First-principles data

r²SCAN+U+rVV10 run on MnMo2O8 [P-1], at 300 K finished: median phonon mean free path for heat conduction = 50 nm, κ-weighted median phonon speed = 3.2 km/s, median lifetime of heat-carrying phonons = 14 ps
DFT (r2SCAN) run on ZnRuTeO6 [P4_2nm, tetragonal], at 600 K finished: median phonon mean free path for heat conduction = 28 nm, κ-weighted median phonon speed = 3.7 km/s, median lifetime of heat-carrying phonons = 6.3 ps
DFT (r2SCAN) run on Li4SrP2 [R-3m], at 600 K finished: median phonon mean free path for heat conduction = 9.5 nm, κ-weighted median phonon speed = 3.5 km/s, median lifetime of heat-carrying phonons = 2.8 ps
r²SCAN+rVV10 run on Sc3In3ZrSe8 [R-3m, rhombohedral], at 300 K finished: median phonon mean free path for heat conduction = 3.3 nm, κ-weighted median phonon speed = 1.9 km/s, median lifetime of heat-carrying phonons = 2.3 ps
r²SCAN+rVV10 run on Ca2AsI [R-3m, rhombohedral], at 600 K finished: median phonon mean free path for heat conduction = 4.7 nm, κ-weighted median phonon speed = 2.0 km/s, median lifetime of heat-carrying phonons = 2.8 ps
DFT (r2SCAN) run on MnSc2Se4 [C2/m, monoclinic], at 600 K finished: median phonon mean free path for heat conduction = 6.7 nm, κ-weighted median phonon speed = 2.3 km/s, median lifetime of heat-carrying phonons = 2.8 ps
r²SCAN+rVV10 run on Cu3TaTe2Se2 [Cmm2, orthorhombic], at 600 K finished: median phonon mean free path for heat conduction = 42 nm, κ-weighted median phonon speed = 1.8 km/s, median lifetime of heat-carrying phonons = 23 ps
r²SCAN+U run on BiCo2BP2O10 [P2_1/m, monoclinic], at 300 K finished: median phonon mean free path for heat conduction = 39 nm, κ-weighted median phonon speed = 3.0 km/s, median lifetime of heat-carrying phonons = 13 ps
r²SCAN+rVV10 run on In5As3Se3 [Pmm2, orthorhombic], at 600 K finished: median phonon mean free path for heat conduction = 14 nm, κ-weighted median phonon speed = 1.5 km/s, median lifetime of heat-carrying phonons = 10 ps
r²SCAN+rVV10 run on Zr5Te6 [P-3m1, trigonal], at 300 K finished: median phonon mean free path for heat conduction = 19 nm, κ-weighted median phonon speed = 2.1 km/s, median lifetime of heat-carrying phonons = 9.1 ps
DFT (r2SCAN) run on CuRu2(P2O7)2 [P-1, triclinic], at 600 K finished: median phonon mean free path for heat conduction = 6.6 nm, κ-weighted median phonon speed = 2.9 km/s, median lifetime of heat-carrying phonons = 2.4 ps
r²SCAN+rVV10 run on BiSbTe3 [P2_1/m, monoclinic], at 300 K finished: median phonon mean free path for heat conduction = 19 nm, κ-weighted median phonon speed = 1.2 km/s, median lifetime of heat-carrying phonons = 15 ps
r²SCAN+rVV10 run on KGe3As3 [Pnma], at 300 K finished: median phonon mean free path for heat conduction = 22 nm, κ-weighted median phonon speed = 1.7 km/s, median lifetime of heat-carrying phonons = 11 ps
r²SCAN+U run on ErCu3Fe4O12 [Im-3], at 300 K finished: median phonon mean free path for heat conduction = 1.5 nm, κ-weighted median phonon speed = 2.2 km/s, median lifetime of heat-carrying phonons = 0.70 ps
DFT (r2SCAN) run on Sr4BiO7 [P21], at 300 K finished: median phonon mean free path for heat conduction = 24 nm, κ-weighted median phonon speed = 2.6 km/s, median lifetime of heat-carrying phonons = 7.5 ps
DFT (r2SCAN) run on zircon erbium orthovanadate, at 300 K finished: median phonon mean free path for heat conduction = 33 nm, κ-weighted median phonon speed = 2.9 km/s, median lifetime of heat-carrying phonons = 10 ps